- L10 NiFe in P4/mmm, tetragonal: PBE mean density of states in a window of roughly ±0.2 eV centred on E$_F$ 0.620 states/eV per atom, mean Fermi velocity ⟨v$_F$⟩ 4.703 10⁵ m/s, spin polarization P close to the Fermi level -31.15 %, largest single-site spin moment (m$_{max}$) 2.577 μB [experiment: Fe0.5Ni0.5 (alloy, Fm-3m): ordered moment = 2.54 μB (single crystal, for Fe, 300 K, disordered, neutron scattering)]
- Ge$_2$SbGaTe$_5$ in P3m1, trigonal: revTPSS mean density of states in a window of roughly ±0.2 eV centred on E$_F$ 0.253 states/eV per atom
- Li$_2$Sn$_2$C$_3$ (lithium tin carbide) in R3m, rhombohedral, +0.8% (0001) biaxial strain: PBEsol mean density of states in a window of roughly ±0.2 eV centred on E$_F$ 0.338 states/eV per atom, total energy per atom referenced to zero strain 0.987 meV per atom, mean in-plane stress σ$_∥$ (positive = tensile) 1.587 GPa
- SiC (carborundum) in Fm$\bar{3}$m, cubic, with the lattice vectors of GeC: r2SCAN mean density of states in a window of roughly ±0.2 eV centred on E$_F$ 0.284 states/eV per atom, mean Fermi velocity ⟨v$_F$⟩ 6.248 10⁵ m/s, C11 63.69 GPa, C12 82.25 GPa, C44 191.6 GPa
- W2Nb2C3 in I4/mmm: r2SCAN mean density of states in a window of roughly ±0.2 eV centred on E$_F$ 0.471 states/eV per atom
- fluorite-type nickel disilicide, -3% axial strain along [001] at fixed cross-section: PBE mean density of states in a window of roughly ±0.2 eV centred on E$_F$ 0.288 states/eV per atom, mean Fermi velocity ⟨v$_F$⟩ 6.358 10⁵ m/s
- Hf$_2$ZrCN$_2$ in I4/mmm, tetragonal, -2.4% (001) biaxial strain: revPBE mean density of states in a window of roughly ±0.2 eV centred on E$_F$ 0.227 states/eV per atom
- PtNi3Si4 in P4/mmm: PBEsol mean density of states in a window of roughly ±0.2 eV centred on E$_F$ 0.315 states/eV per atom
- Co-Pd-Sn compound CoPdSn$_4$ in P4/mmm, tetragonal: r2SCAN+rVV10 mean density of states in a window of roughly ±0.2 eV centred on E$_F$ 0.372 states/eV per atom
- MnGaAlS$_4$ (manganese gallium aluminum sulfide), sheet, with the lattice vectors of MnGaAlSe$_4$: PBE mean density of states in a window of roughly ±0.2 eV centred on E$_F$ 0.252 states/eV per atom, spin polarization P close to the Fermi level 18.48 %, largest single-site spin moment (m$_{max}$) 4.051 μB
- HfVS3Se, sheet, on the lattice of HfSnS3Se: LDA mean density of states in a window of roughly ±0.2 eV centred on E$_F$ 0.506 states/eV per atom, spin polarization P close to the Fermi level 99.85 %, largest single-site spin moment (m$_{max}$) 1.028 μB
- Fe-Co-Ni compound FeCoNi$_2$ in Pmma, orthorhombic: AM05 mean density of states in a window of roughly ±0.2 eV centred on E$_F$ 0.730 states/eV per atom, spin polarization P close to the Fermi level -54.90 %, largest single-site spin moment (m$_{max}$) 2.680 μB
- RhAl (rhodium aluminide) in P$\bar{6}$m2, hexagonal: r2SCAN mean density of states in a window of roughly ±0.2 eV centred on E$_F$ 0.663 states/eV per atom, mean Fermi velocity ⟨v$_F$⟩ 5.354 10⁵ m/s
- HfZrIrP (hafnium zirconium iridium phosphide) in Pm, monoclinic: PBE mean density of states in a window of roughly ±0.2 eV centred on E$_F$ 0.647 states/eV per atom
- B2 AgMg in Pm$\bar{3}$m, cubic: PBEsol mean density of states in a window of roughly ±0.2 eV centred on E$_F$ 0.274 states/eV per atom, mean Fermi velocity ⟨v$_F$⟩ 13.28 10⁵ m/s, Hill-averaged shear modulus G$_H$ 30.56 GPa, E$_{Hill}$ 80.55 GPa, C11 89.53 GPa, C12 65.88 GPa [experiment: C11 = 83.8 GPa (beta', single crystal, 300 K), C12 = 57.65 GPa (beta', single crystal, 200 K)]
- BiNb$_2$PS$_4$ in P$\bar{3}$m1, trigonal: SCAN mean density of states in a window of roughly ±0.2 eV centred on E$_F$ 0.284 states/eV per atom
- WMoN$_2$ (tungsten molybdenum nitride) in P6$_3$/mmc, hexagonal, under uniaxial strain of +1% in the [1$\bar{1}$00] direction: PBE mean density of states in a window of roughly ±0.2 eV centred on E$_F$ 0.358 states/eV per atom
- CdSiSb$_2$ in P3m1, trigonal, with the lattice vectors of CdSiBi$_2$: PBE mean density of states in a window of roughly ±0.2 eV centred on E$_F$ 0.436 states/eV per atom, mean Fermi velocity ⟨v$_F$⟩ 3.601 10⁵ m/s
- MnGaSe$_2$I in P2/m, monoclinic: MS2 (remark: not the ground state) mean density of states in a window of roughly ±0.2 eV centred on E$_F$ 0.057 states/eV per atom, spin polarization P close to the Fermi level 20.64 %, largest single-site spin moment (m$_{max}$) 4.433 μB
- FePdB$_2$ (iron palladium boride) in Imma, orthorhombic: PBEsol mean density of states in a window of roughly ±0.2 eV centred on E$_F$ 0.500 states/eV per atom, spin polarization P close to the Fermi level -48.29 %, largest single-site spin moment (m$_{max}$) 0.868 μB
- ZrN (zirconium(III) nitride) in P6$_3$/mmc, hexagonal, -1.5% (11$\bar{2}$0) biaxial strain: PBEsol mean density of states in a window of roughly ±0.2 eV centred on E$_F$ 0.247 states/eV per atom, total energy per atom referenced to zero strain 9.892 meV per atom, mean in-plane stress σ$_∥$ (positive = tensile) -9.045 GPa
- TiTaRu2 in P4/mmm: LAK mean density of states in a window of roughly ±0.2 eV centred on E$_F$ 0.626 states/eV per atom, mean Fermi velocity ⟨v$_F$⟩ 3.521 10⁵ m/s
- Pb-Sn compound Pb$_3$Sn in P$\bar{4}$m2, tetragonal: r2SCAN mean density of states in a window of roughly ±0.2 eV centred on E$_F$ 0.214 states/eV per atom
- CrFe3 in P4/mmm: LAK (remark: doubtful) mean density of states in a window of roughly ±0.2 eV centred on E$_F$ 0.826 states/eV per atom, mean Fermi velocity ⟨v$_F$⟩ 2.392 10⁵ m/s, spin polarization P close to the Fermi level 30.36 %, largest single-site spin moment (m$_{max}$) 2.794 μB
- TiReS$_2$Se$_2$, sheet: rSCAN mean density of states in a window of roughly ±0.2 eV centred on E$_F$ 0.283 states/eV per atom
- Ag-Pt compound AgPt$_7$ in Fm$\bar{3}$m, cubic: WC (remark: doubtful) mean density of states in a window of roughly ±0.2 eV centred on E$_F$ 1.225 states/eV per atom
- half-Heusler MgCuSb in F-43m, -0.75% biaxial strain in the (001) plane: PBE mean density of states in a window of roughly ±0.2 eV centred on E$_F$ 0.150 states/eV per atom, mean Fermi velocity ⟨v$_F$⟩ 6.550 10⁵ m/s, total energy per atom referenced to zero strain 0.915 meV per atom, mean in-plane stress σ$_∥$ (positive = tensile) -0.826 GPa
- Li-Ru-Pb compound LiRuPb$_2$ in Fm$\bar{3}$m, cubic: PBE+SOC mean density of states in a window of roughly ±0.2 eV centred on E$_F$ 0.485 states/eV per atom, mean Fermi velocity ⟨v$_F$⟩ 4.620 10⁵ m/s
- CoPdNi in P3m1: PBE mean density of states in a window of roughly ±0.2 eV centred on E$_F$ 1.177 states/eV per atom, mean Fermi velocity ⟨v$_F$⟩ 3.103 10⁵ m/s, spin polarization P close to the Fermi level -71.66 %, largest single-site spin moment (m$_{max}$) 1.905 μB
- TiVO$_4$ (titanium vanadium oxide) in Cmmm, orthorhombic: PBEsol mean density of states in a window of roughly ±0.2 eV centred on E$_F$ 0.461 states/eV per atom, spin polarization P close to the Fermi level 97.37 %, largest single-site spin moment (m$_{max}$) 0.735 μB
- PbSiCSn in P3m1, at 2 GPa: LDA (remark: doubtful) mean density of states in a window of roughly ±0.2 eV centred on E$_F$ 0.315 states/eV per atom
- Co-Pd-In-Bi compound Co$_3$Pd$_3$In$_2$Bi$_2$ in Pmm2, orthorhombic: revPBE mean density of states in a window of roughly ±0.2 eV centred on E$_F$ 0.746 states/eV per atom, spin polarization P close to the Fermi level -27.84 %, largest single-site spin moment (m$_{max}$) 1.385 μB